DFT results

monoclinic Au$_2$Pd$_6$Zr(100) surface [C2/m], 8.4 Å thick
functional: r²SCAN
DOS within ~0.2 eV of E$_F$: 0.522 states/eV per atom

trigonal Sc$_3$Sb$_2$S(11$\bar{2}$0) surface [P$\bar{3}$m1], 7.8 Å thick
functional: LDA
DOS within ~0.2 eV of E$_F$: 0.461 states/eV per atom

Zr8NO2 [P-3m1], (10-10) surface, 11.7 Å film
functional: HSE
DOS within ~0.2 eV of E$_F$: 0.613 states/eV per atom

HfTaS₂Se₂ [P2/m]
functional: rev-vdW-DF2
DOS within ~0.2 eV of E$_F$: 0.342 states/eV per atom

Ag$_2$FeLa$_5$, slab cut parallel to the (010) plane, slab thickness of about 12 Å, indexed in the ordered cell, La atoms nearest the surface replaced with Ce
functional: HSE12s
DOS within ~0.2 eV of E$_F$: 0.861 states/eV per atom

trigonal La$_3$Te$_2$S [P$\bar{3}$m1]
functional: LDA
DOS within ~0.2 eV of E$_F$: 0.616 states/eV per atom

tetragonal In$_6$Pt$_4$Ba(001) surface [I$\bar{4}$2m], 14.9 Å thick
functional: r²SCAN
DOS within ~0.2 eV of E$_F$: 0.479 states/eV per atom

monoclinic CaSr$_6$Ba$_2$ [C2/m]
functional: r²SCAN
DOS within ~0.2 eV of E$_F$: 1.289 states/eV per atom